MgICl (P21/m)
functional: r2SCAN+rVV10
average volume per atom: 29.4 Å^3/atom

tetragonal Au<sub>3</sub>Rb<sub>5</sub>Cs<sub>2</sub>O<sub>2</sub> (I4/mmm)
functional: DFT-r2SCAN
mean Bader charge on cesium atoms: 0.76 e
mean Bader charge on rubidium atoms: 0.78 e
mean Bader charge on gold atoms: -0.82 e
mean Bader charge on oxygen atoms: -1.47 e

Ba2Pd12Bi7 (P-3)
functional: DFT-r2SCAN
Bi 6p PDOS per atom integrated over occupied states: 3.4
centre of gravity of the occupied Bi 6p states with respect to the Fermi energy: -3.24 eV

cubic PtRhNb<sub>6</sub> (Pm-3)
functional: DFT-r2SCAN
DOS(E<sub>F</sub>): 0.87 per eV per atom

rhombohedral Al<sub>12</sub>Ga<sub>6</sub>Zn (R-3)
functional: DFT-r2SCAN
plasma frequency ω<sub>p</sub>: 6.55 eV
Fermi-surface rms average of v<sub>F</sub>: 8.72 ×10⁵ m/s
resistivity–mean free path product (ρλ): 11.0 ×10⁻¹⁶ Ω m²
minimum unscreened plasma frequency: 6.32 eV
ħω_p (max): 6.66 eV
ρλ product along the best axis: 10.7 ×10⁻¹⁶ Ω m²

rhombohedral Cu<sub>12</sub>BaSi<sub>6</sub> (R-3m)
functional: DFT-r2SCAN
EFG tensor eigenvalue V<sub>zz</sub> for Ba: -13.0 ×10²¹ V/m²
EFG asymmetry parameter η at the Ba site: 0.00
unsigned quadrupole coupling constant (QCC) of Ba: 74.0 MHz
maximum barium nuclear quadrupole resonance (NQR) frequency: 37.0 MHz
EFG tensor eigenvalue V<sub>zz</sub> for Si: -2.92 ×10²¹ V/m²
EFG asymmetry parameter η at the Si site: 0.32

TiFe2Ir (F-43m)
functional: DFT-r2SCAN
titanium 3d density of states at the Fermi energy per eV per titanium atom: 0.27
iron 3d density of states at the Fermi energy per eV per iron atom: 0.29
iridium 5d density of states at the Fermi energy per eV per iridium atom: 0.18

orthorhombic AlZnON (Pca2<sub>1</sub>)
functional: DFT-HSE06
theoretical bandgap: 3.67 eV